DFT results

- NiCoSi₂Ge₂ [R-3m], superlattice with a 2 + 2 repeat: MS2 (remark: doubtful: it includes the strain energy of another functional's geometry) heat of formation -0.23 eV per atom
- MoVSSeTe₂ [P3m1], superlattice with a 2 + 2 repeat: PBE+D3(BJ) heat of formation -0.54 eV per atom
- Ga₃Al₃P₄As₂ [Cm], superlattice with a 1 + 1 repeat: PBEsol+D3 heat of formation -0.44 eV per atom
- Al₂GaScO₆ [Cm], superlattice with a 1 + 1 repeat: MACE-MPA-0 (machine-learned potential) heat of formation -2.98 eV per atom
- HfZrV2Re2 [Imm2], 1 + 1 superlattice: BLYP heat of formation -0.42 eV per atom
- Cd₂Pb₂Se₂TeS [Pc], superlattice with a 2 + 2 repeat: PET-OMAD-S (machine-learned potential) heat of formation -0.45 eV per atom
- hexagonal NiMnSi: PET-OMat-S (machine-learned potential) heat of formation -0.45 eV per atom
- Bi₂Mg₂Ba [P-3m1]: MACE-MPA-0 (machine-learned potential) heat of formation -0.61 eV per atom
- TiZrSe₄ [P-3m1]: r2SCAN+rVV10 (remark: doubtful: it includes the strain energy of another functional's geometry) heat of formation -1.41 eV per atom
- paraelectric LN: PW91 (remark: doubtful: it includes the strain energy of another functional's geometry) heat of formation -2.54 eV per atom; vs measured: LiNbO3 (R3c): formation enthalpy = -1338 kJ/mol
- Cd2ZnSeSTe [Pmn21], 2 + 2 superlattice: DFT-PBE heat of formation -0.55 eV per atom
- AlAgSeS [P-4], superlattice with a 2 + 2 repeat: DFT-r2SCAN (remark: doubtful: it includes the strain energy of another functional's geometry) heat of formation -0.82 eV per atom
- Ba3SrBiSb [Imm2], 1 + 1 superlattice: DFT-PBE heat of formation -0.83 eV per atom
- W₃Mo₃Nb₂ [R-3m], superlattice with a 2 + 2 repeat: PET-OMat-S (machine-learned potential) heat of formation -0.06 eV per atom
- In6PNAs4 [Pmm2], 1 + 1 superlattice: DFT (LDA) heat of formation -0.14 eV per atom
- InZr [Pnma]: DFT-PBEsol heat of formation -0.24 eV per atom
- TiZrGe [Cmcm]: PET-OMAD-S (machine-learned potential) heat of formation -0.73 eV per atom
- Sn₂Si₃Ge₃ [Pm], superlattice with a 1 + 1 repeat: SevenNet-l3i5 (machine-learned potential) heat of formation 0.08 eV per atom
- ZnCdSeTe [R3m]: DFT-PBE heat of formation -0.55 eV per atom
- BiGaSb₂Se₆ [P1], superlattice with a 2 + 2 repeat: DFT-PBEsol (remark: doubtful: it includes the strain energy of another functional's geometry) heat of formation -0.24 eV per atom
- lead dibromide, free-standing 2D crystal: r2SCAN+rVV10 (remark: doubtful: it includes the strain energy of another functional's geometry) heat of formation -1.18 eV per atom
- GeSiO₄ [P2₁]: MACE-MPA-0 (machine-learned potential) heat of formation -2.38 eV per atom
- Zr₂S₃Te [C2]: DFT-PBE heat of formation -1.13 eV per atom
- A15 GaNb₃: DFT-PBE heat of formation -0.19 eV per atom